Calculated properties

1. diamond cubic Si [Fd-3m], C on Si's site next to a vacancy of Si, charge +1, spin 1/2, about C3v symmetry, nucleus: Si with 4 Si at 2.35 to 2.36 Å, 6.16 Å from the atom with the most spin, mean of 3 alike: PBEsol on HSE06 geometries (remark: sensitive to the k-mesh; the isotropic part lacks core polarization) isotropic ²⁹Si hyperfine coupling a -1.95 MHz, axial ²⁹Si hyperfine coupling b (A∥ = a + 2b) -1.47 MHz